Computed values

r2SCAN meta-GGA gives Ni4CdB4 [Immm, orthorhombic] a ρ of 7.77 g/cm³, a cohesive energy E_c of 5.13 eV/atom and a density of states at the Fermi level of 0.271 per eV per atom.

r2SCAN+rVV10 predicts that La4C2Cl5 [Immm, orthorhombic] has a ρ of 4.66 g/cm³, a formation energy with respect to competing phases of -34 meV atom⁻¹, a cohesive energy E_c of 5.57 eV/atom and a density of states at the Fermi level of 0.19 per eV per atom.

r2SCAN meta-GGA predicts that NiAs-type CoAs has a ρ of 8.27 g/cm³, a formation energy with respect to competing phases of 45 meV atom⁻¹, a cohesive energy E_c of 3.96 eV/atom and a density of states at the Fermi level of 0.57 per eV per atom. In experiments on CoAs (orthorhombic, Pnma), the density is 8.22 g/cm³ (298 K).

r2SCAN+rVV10 predicts that ThNCl [P4/nmm] has a ρ of 8.10 g/cm³, a formation energy with respect to competing phases of -327 meV atom⁻¹ and a cohesive energy E_c of 6.67 eV/atom.

r2SCAN meta-GGA gives PrPt [Cmcm] a ρ of 11.30 g/cm³, a formation energy with respect to competing phases of -88 meV atom⁻¹ and a density of states at the Fermi level of 0.64 per eV per atom.

r2SCAN meta-GGA predicts that Re2C [P63/mmc] has a ρ of 18.50 g/cm³, a formation energy with respect to competing phases of -31 meV atom⁻¹, a cohesive energy E_c of 7.55 eV/atom and a density of states at the Fermi level of 0.22 per eV per atom.

r2SCAN meta-GGA gives HfCdB [P-3m1] a ρ of 10.64 g/cm³, a formation energy with respect to competing phases of 6 meV atom⁻¹, a cohesive energy E_c of 5.10 eV/atom and a density of states at the Fermi level of 0.22 per eV per atom.

r2SCAN meta-GGA gives Ba6Sr2Pt3P3 [R3] a ρ of 6.29 g/cm³, a formation energy with respect to competing phases of 39 meV atom⁻¹, a cohesive energy E_c of 4.10 eV/atom and a density of states at the Fermi level of 0.56 per eV per atom.

r2SCAN meta-GGA predicts that Pb2LaF7 [Imm2, orthorhombic] has a ρ of 7.24 g/cm³ and a formation energy with respect to competing phases of 48 meV atom⁻¹.

r2SCAN+rVV10 gives BaBe2S3 [Cmcm] a ρ of 3.53 g/cm³ and a cohesive energy E_c of 4.83 eV/atom.

r2SCAN meta-GGA gives Tb2Mo4Al3C3 [C2/m, monoclinic] a ρ of 7.51 g/cm³, a formation energy with respect to competing phases of -45 meV atom⁻¹ and a density of states at the Fermi level of 0.51 per eV per atom.

r2SCAN meta-GGA gives Co2NiAl3 [P-3m1] a ρ of 6.15 g/cm³, a formation energy with respect to competing phases of 4 meV atom⁻¹, a cohesive energy E_c of 4.73 eV/atom and a density of states at the Fermi level of 0.28 per eV per atom.

r2SCAN+U gives Ba5Ni3Ga2O14 [P-3m1, trigonal] a ρ of 6.18 g/cm³ and a formation energy with respect to competing phases of 66 meV atom⁻¹.

r2SCAN meta-GGA predicts that CaAl2ThO6 [Pmn21, orthorhombic] has a ρ of 6.68 g/cm³, a formation energy with respect to competing phases of 27 meV atom⁻¹ and a cohesive energy E_c of 6.78 eV/atom.

r2SCAN meta-GGA gives AgBe71 [P-62m, hexagonal] a ρ of 2.13 g/cm³, a formation energy with respect to competing phases of 16 meV atom⁻¹, a cohesive energy E_c of 3.77 eV/atom and a density of states at the Fermi level of 0.07 per eV per atom.

r2SCAN meta-GGA predicts that CuAl2-type Ta2Ni has a ρ of 15.06 g/cm³, a formation energy with respect to competing phases of -60 meV atom⁻¹, a cohesive energy E_c of 7.11 eV/atom and a density of states at the Fermi level of 0.85 per eV per atom.